DFT results

- barium bismuth oxide [No. 2], substitutional Se on the Bi site (site 2 of 2), 1/6 substitution: DFT-PBEsol lattice constant a 6.091 Å, lattice constant b 6.093 Å, lattice constant c 6.124 Å, change in volume per atom -1.589 %
- BaAg2VS4 [I222]: DFT-PBEsol lattice constant a 6.447 Å, lattice constant b 6.988 Å, lattice constant c 7.940 Å, density 4.941 g/cm³, mean distance to the nearest neighbour 2.393 Å, shortest distance between two atoms 2.210 Å
- AlCTi<sub>2</sub> MAX phase, substitutional W on the Ti site, 1/16 substitution: DFT-r2SCAN lattice constant a 3.052 Å, lattice constant c 13.65 Å, mean distance from the doped site to its 3 nearest neighbours 2.090 Å, change in volume per atom -0.740 %
- MgHgSe2 [P21/m], Ag substituting for Hg, 1 in 8: DFT-r2SCAN lattice constant a 3.988 Å, lattice constant b 6.878 Å, lattice constant c 7.176 Å, mean distance from the doped site to its 3 nearest neighbours 2.544 Å, change in volume per atom -0.560 %
- Ge<sub>2</sub>SSe<sub>2</sub>Sn [No. 156], substitutional Ga on the Sn site (next to 3 S and 3 Se), 16.7% Ga-doped: DFT-r2SCAN lattice constant a 3.921 Å, lattice constant c 21.43 Å, mean distance from the doped site to its 6 nearest neighbours 2.974 Å, change in volume per atom -2.133 %
- AlGeIr<sub>2</sub>Mn<sub>2</sub>Ti<sub>2</sub> [No. 115]: DFT-r2SCAN lattice constant a 4.227 Å, lattice constant c 5.978 Å
- CsSbSn [No. 156]: DFT-r2SCAN lattice constant a 4.541 Å, lattice constant c 7.045 Å
- AsBi<sub>3</sub>Se<sub>3</sub> [No. 11]: DFT-r2SCAN lattice constant a 8.538 Å, lattice constant b 4.216 Å, lattice constant c 12.16 Å